Computed values

1. SiC [P6_3mc], interstitial lithium atom at a (0001) fault with stacking sequence (4,1), 4H polytype, Zhdanov numbers counted towards the Si face, charge +1: PBEsol on rescaled r2SCAN geometries (VASP) (remark: not checked against measurements; uncertain by about 0.005 eV from the potential step across the fault) segregation energy (on the lowest site near the fault's middle, negative if bound, from the side of the polar fault on which the guest's energy is lower) 0.009 eV
2. Ti [P6_3/mmc], As solute atom at an Ti lattice site near the I2 SF on (0001): RPBE on r2SCAN geometries (remark: not checked against measurements; the reference site may not be converged) segregation energy (on the site nearest the fault plane, negative if bound) -0.360 eV